Simulation summary

hybrid DFT (HSE06) run on intermetallic NbNi3 (P63/mmc) finished: electronic DOS in a window of about ±0.4 eV centered on the Fermi energy = 0.341 states/eV per atom
DFT (PBEsol) run on Sc3SiS2 (Immm) finished: electronic DOS in a window of about ±0.4 eV centered on the Fermi energy = 0.327 states/eV per atom
WC run on ordered SrGe0.25Si0.75 (Pmm2) finished: electronic DOS in a window of about ±0.4 eV centered on the Fermi energy = 0.399 states/eV per atom
DFT (PBEsol) run on intermetallic Ta5Ru (Cmmm) finished: electronic DOS in a window of about ±0.4 eV centered on the Fermi energy = 0.768 states/eV per atom, arithmetic mean of the Voigt and Reuss shear moduli = 85.95 GPa, isotropic Young's modulus in the Voigt–Reuss–Hill (VRH) scheme = 229.4 GPa, highest Γ-point phonon frequency of the simulation cell = 196.5 1/cm, Poisson's ratio (Hill) = 0.334, longitudinal wave speed c_L in a polycrystal = 4.562 km/s
DFT (r2SCAN) run on intermetallic Pd2Pt2NiCu3 (P4mm), 1 + 1 superlattice finished: electronic DOS in a window of about ±0.4 eV centered on the Fermi energy = 0.740 states/eV per atom, spin polarization near the Fermi level = -29.74 %, highest spin magnetic moment among all atomic sites = 1.106 μ_B, orbital moment of the most magnetic element = 0.073 μ_B
DFT (r2SCAN) run on ordered InSb0.5As0.5 (P4/mmm), 3 + 3 superlattice finished: electronic DOS in a window of about ±0.4 eV centered on the Fermi energy = 0.491 states/eV per atom
DFT (LDA) run on Co4Ni4N (cobalt nickel nitride) (I4/mmm), 1 + 1 superlattice finished: electronic DOS in a window of about ±0.4 eV centered on the Fermi energy = 1.332 states/eV per atom, spin polarization near the Fermi level = -57.89 %, highest spin magnetic moment among all atomic sites = 1.176 μ_B
r²SCAN+D3(BJ)-ATM run on ZrNbMo2Ge2 (zirconium niobium molybdenum germanide) (Pmn21) finished: electronic DOS in a window of about ±0.4 eV centered on the Fermi energy = 0.576 states/eV per atom
DFT (r2SCAN) run on intermetallic ZrScCu4Ag6 (Pmn21), 2 + 2 superlattice finished: electronic DOS in a window of about ±0.4 eV centered on the Fermi energy = 0.472 states/eV per atom
r²SCAN+rVV10 run on MnSnNi6 (P4/mmm), 2 + 2 superlattice finished: electronic DOS in a window of about ±0.4 eV centered on the Fermi energy = 0.655 states/eV per atom, spin polarization near the Fermi level = -22.20 %, highest spin magnetic moment among all atomic sites = 3.618 μ_B
DFT (PBEsol) run on MoTiCN (P-3m1) finished: electronic DOS in a window of about ±0.4 eV centered on the Fermi energy = 0.618 states/eV per atom, spin polarization near the Fermi level = 6.20 %, highest spin magnetic moment among all atomic sites = 0.455 μ_B
DFT (PBEsol) run on GaYSiGe (P4/mmm), 1 + 1 superlattice finished: electronic DOS in a window of about ±0.4 eV centered on the Fermi energy = 0.390 states/eV per atom
DFT (PBEsol) run on ordered Ta0.5Nb0.5Al3 (P4/nmm), 2 + 2 superlattice finished: electronic DOS in a window of about ±0.4 eV centered on the Fermi energy = 0.168 states/eV per atom, arithmetic mean of the Voigt and Reuss shear moduli = 110.1 GPa, isotropic Young's modulus in the Voigt–Reuss–Hill (VRH) scheme = 260.2 GPa, Poisson's ratio (Hill) = 0.182, longitudinal wave speed c_L in a polycrystal = 6.992 km/s, speed of sound (shear waves, polycrystal) = 4.361 km/s
DFT (LDA) run on A15 V3Sn (Pm-3n) finished: electronic DOS in a window of about ±0.4 eV centered on the Fermi energy = 1.423 states/eV per atom
DFT (r2SCAN) run on intermetallic V6PdPt (P-4m2), 2 + 2 superlattice finished: electronic DOS in a window of about ±0.4 eV centered on the Fermi energy = 1.177 states/eV per atom
DFT (r2SCAN) run on HgCuZn6Mn2Zr2 (R3m), 1 + 1 superlattice finished: electronic DOS in a window of about ±0.4 eV centered on the Fermi energy = 0.564 states/eV per atom, spin polarization near the Fermi level = -58.58 %, highest spin magnetic moment among all atomic sites = 3.637 μ_B